r2SCAN+rVV10 gives a polar o-phase (Pca21) HfO2 (100) film with 6 layers of metal ions and vacuum on both sides (polar axis along c, 1×2 supercell, clean surfaces, 2 Sm substituting for Hf in the outermost cation layer, 1 O vacancy, both per 51 Å² supercell) (remark: not checked against measurements; the doped film is only metastable) a solution energy (taking up bixbyite Sm2O3 and giving off monoclinic HfO2) of -0.112 eV per Sm and a change on doping in the vacuum-level step (face near the dopants minus far face) of -1.45 eV.